First-principles data

Crystal	Symmetry	Case	Method	Remark	Result
Nb	Im-3m	Ir on Nb's site at the top of the slip by 1/2[1-11] on (110)	r2SCAN	not checked against measurements	ΔE_seg (site adjacent to the fault plane, nearest position, negative = segregation favored) 0.323 eV; segregation energy at the lowest-energy site near the fault (negative = bound) 0.026 eV; change in fault energy per 1% of sites, estimated for a dilute random solid solution 21.9 mJ/m²
ruthenium metal	P6₃/mmc	Pd_Ru at the (10-11) CTB	r2SCAN	not checked against measurements	ΔE_seg (smaller-volume site in the fault plane, negative = segregation favored) -0.045 eV; segregation energy at the lowest-energy site near the fault (negative = bound) -0.095 eV